The (11-20) surface of HfGa (space group P-6m2) (9.4 Å film) was studied in r2SCAN meta-GGA, where its work function equals 3.12 eV. Within GGA-PBEsol, the (110) face of Ni (slab thickness = 18.4 Å) is found to have a net magnetization of 0.65 μB per atom. Within vdW-DF-C09, substitutional Li on the Mg site (LiMg) (site 1 of 2) in Ge1 Mg2 O6 Ti1 (space group R3) (1/8 substitution) (remark: doubtful) is found to have a net spin magnetic moment per cell of 0.946 μ_B and a maximum site-projected spin moment of 0.092 μ_B. An isolated sheet of Hf3 S1 Se5 (space group Cm) (2 ML) was studied in rev-vdW-DF2, where its E_vac − E_VBM equals 5.76 eV. C2 Si1 Ti1 (space group P3m1) was studied in r2SCAN meta-GGA, where its a-axis lattice constant equals 3.194 Å and its lattice parameter c equals 15.91 Å. Al1 As2 Bi1 Ga2 In1 Sb1 (space group Pm) was studied in HSE06 hybrid DFT (remark: doubtful: it includes the strain energy of another functional's geometry), where its alloy formation enthalpy from the Pm parent compounds Ga2AlInAs2Sb2 and Ga2AlInAs2Bi2 equals 8.221 meV atom⁻¹. Within r2SCAN meta-GGA, Ca1 Mg4 Sr1 (space group P63mc) (remark: doubtful) is found to have a density of electronic states g(E) within roughly 0.4 eV on either side of the Fermi level of 0.689 states/eV per atom. An isolated sheet of O2 Pt1 Zn1 (space group P4/nmm) (3 ML) was studied in HSE06@PBE, where its EA equals 4.58 eV. Substitutional Se on the As site (SeAs) in Al2 As1 In1 P2 (space group P3m1) (1/9 substitution) was studied in r2SCAN+D3(BJ)-ATM (remark: doubtful), where its energy of substitution equals 0.48 eV. The (001) face of Br1 S1 W1 (space group F-43m) (slab thickness = 15.1 Å) was studied in PW91, where its EA equals 4.06 eV. Within GGA-PBEsol, the (010) face of MnP-type PdGe (slab thickness = 7.2 Å) is found to have a work function of 4.55 eV. Within GGA-PBEsol, Al3 As7 Ga4 In1 Sb1 (space group Pm) is found to have an alloy formation enthalpy from the Pm parent compounds InGa4Al3As8 and InGa4Al3Sb8 of 20.21 meV atom⁻¹.